DFT results

harmonic transition-state theory on r²SCAN+rVV10//rev-vdW-DF2 predicts that Ru(acac)3* → Ru(acac)2* + acac* on Si-precovered Ru(0001) (12.6 Si/nm²) (1.59 nm² cell, acac: acetylacetonate) (remark: the same calculation in rev-vdW-DF2 missed its lab check on clean surfaces' barriers; the layer has a lower arrangement that the search missed; the search may have missed a lower arrangement of the layer; the path may rise further; only an estimate, as no saddle converged; may be too fast, as any rise to the separated fragments isn't counted) has a log10 of the reaction probability per gas-surface collision at 300 °C of -5.0.

harmonic transition-state theory on RPBE//rev-vdW-DF2 gives *CH3CH(CH3)OH → *CH3CH(CH3)O + *H on Mo(110) predosed with fluorine to 10.7 atoms nm⁻² (cell cross-section 1.12 nm^2) (remark: the layer has a lower arrangement that the search missed; the barrier may be too high, as the path starts above the reactants' lowest state; any barrier to entering the layer is left out; may be too fast, as any rise to the separated fragments isn't counted) a log10(s_r) at 300 °C, with s_r the reactive sticking coefficient without blocking by the layer of -7.1.